DFT results

bare (100) face of TiN, C atom (bonded to 3 H and Si; one of 3 alike) of intact adsorbed SiMe3(NMe2), adsorbate coverage of 0.86 per nm² | RPBE ΔSCF on r²SCAN+rVV10 geometries (remark: its lab check passed, but had no case like this; the hole is probably overscreened in this small cell) | binding energy of the C 1s photoemission line (zero at the Fermi level, calibrated using one measured line) 285.61 eV
bare NiAl(110), C atom (bonded to 3 H, and to Al and 2 Ni of the surface) of intact adsorbed CH3, coverage 1.08 per nm² | RPBE ΔSCF on r²SCAN+rVV10 geometries (remark: its lab check passed, but had no case like this) | binding energy of the C 1s photoemission line (zero at the Fermi level, calibrated using one measured line) 284.11 eV
amorphous Al2O3 with 7.2 OH per nm², C atom (bonded to 3 H and N; one of 6 alike) of intact adsorbed Al(NMe2)3, coverage 0.90 per nm² | PBEsol ΔSCF on r²SCAN+rVV10 geometries (remark: its lab check passed, but had no case like this; one small patch, and a learned potential made the glass; the surface is metastable, as it has a lower form; at best metastable, as a reacted form is lower; a bond of the surface opens) | C 1s XPS peak position on a binding-energy scale zeroed at the adsorbate-free surface's vacuum level and calibrated with one measured line 290.63 eV
α-cristobalite SiO2(101) surface with 4.9 single silanol groups per nm², C atom (bonded to 3 H and C; one of 3 alike) of intact adsorbed AlEt3, adsorbate coverage of 0.61 per nm² | HSE06 ΔSCF on r²SCAN+rVV10 geometries (remark: its lab check passed, but had no case like this) | C 1s XPS peak position on a binding-energy scale zeroed at the adsorbate-free surface's vacuum level and calibrated with one measured line 289.44 eV
fluorinated (-111) facet of m-HfO2 (θ_F = 18.3 nm⁻²), C atom (bonded to H, N and C; one of 2 alike) of intact adsorbed pyridine, adsorbate coverage of 0.76 per nm² | r²SCAN ΔSCF on r²SCAN+rVV10 geometries (remark: its lab check passed, but had no case like this; the surface is metastable, as it has a lower form; a bond of the surface opens) | C 1s XPS peak position on a binding-energy scale zeroed at the adsorbate-free surface's vacuum level and calibrated with one measured line 292.16 eV
gaseous methoxo(methyl)bis(methylcyclopentadienyl)zirconium (Zr(MeCp)2Me(OMe)), C atom (bonded to 3 C and Zr; one of 2 alike), molecule in vacuo | PBEsol ΔSCF on r²SCAN+rVV10 geometries (remark: its lab check passed, but lacked some of these elements) | carbon 1s ionisation energy referred to the vacuum level and calibrated against one measured line 290.06 eV | C 1s core-level shift with respect to C bound to 4 H atoms in gaseous CH4 -0.78 eV
gaseous 2,4-dimethyl-1,3-pentadiene (Hdmpd), C atom (bonded to H and 2 C), molecule in vacuo | PBEsol ΔSCF on r²SCAN+rVV10 geometries | carbon 1s ionisation energy referred to the vacuum level and calibrated against one measured line 289.87 eV | C 1s core-level shift with respect to C bound to 4 H atoms in gaseous CH4 -0.97 eV
Ir(111)-(2×2)-O (θ = 1/4, fcc sites), C atom (bonded to O and Co; one of 6 alike) of intact adsorbed dicobalt hexacarbonyl tert-butylacetylene, adsorbate coverage of 0.98 per nm² | PBEsol ΔSCF on r²SCAN+rVV10 geometries (remark: its lab check passed, but had no case like this; at best metastable, as a reacted form is lower) | binding energy of the C 1s photoemission line (zero at the Fermi level, calibrated using one measured line) 286.51 eV
pristine copper (111) substrate, C atom (in C6H6N; bonded to H and 2 C; one of 4 alike) of the adsorbed product of the step aniline → NHPh* + H* (aniline dissociates at a bond to H), adsorbate coverage of 1.14 per nm² | r²SCAN ΔSCF on r²SCAN+rVV10 geometries (remark: its lab check passed, but had no case like this; the product may have lower forms) | binding energy of the C 1s photoemission line (zero at the Fermi level, calibrated using one measured line) 284.18 eV
Si(100)(2×1) with 0.5 ML NH2 and 0.5 ML H paired on each dimer, with NH2 confined to one side of the row, C atom (in C9H24HfN3; bonded to 3 H and C; one of 3 alike) of the adsorbed product of the step N-H* + Hf(NEtMe)4 → N-Hf(NEtMe)3* + HNEtMe, adsorbate coverage of 0.85 per nm² | PBEsol ΔSCF on r²SCAN+rVV10 geometries (remark: its lab check passed, but had no case like this; the product may have lower forms) | C 1s XPS peak position on a binding-energy scale zeroed at the adsorbate-free surface's vacuum level and calibrated with one measured line 289.14 eV
gaseous (2,4-dimethylpentadienyl)(ethylcyclopentadienyl)ruthenium (Ru(EtCp)(dmpd)), C atom (bonded to 3 C and Ru; C-C 1.42 to 1.50 Å, C-Ru 2.23 Å), isolated molecule | r²SCAN ΔSCF on r²SCAN+rVV10 geometries (remark: its lab check passed, but lacked some of these elements) | carbon 1s ionisation energy referred to the vacuum level and calibrated against one measured line 290.13 eV | C 1s core-level shift with respect to C bound to 4 H atoms in gaseous CH4 -0.71 eV | initial-state part of BE(C 1s) − BE(1s of C bonded to 4 H in CH4 gas) 1.19 eV | screening contribution to the C 1s binding energy shift with respect to C bound to 4 H atoms in gaseous CH4 -1.90 eV
β-Si3N4 (0001) with surface densities of 6.0 nm⁻² for NH2 and 6.0 nm⁻² for NH, C atom (in C10H24MoN3; bonded to 3 H and N; one of 2 alike) of the adsorbed product of the step N-H* + Mo(NtBu)2(NMe2)2 → N-Mo(NtBu)2(NMe2)* + HNMe2, adsorbate coverage of 0.67 per nm² | PBEsol ΔSCF on r²SCAN+rVV10 geometries (remark: its lab check passed, but had no case like this; the product may have lower forms) | C 1s XPS peak position on a binding-energy scale zeroed at the adsorbate-free surface's vacuum level and calibrated with one measured line 289.69 eV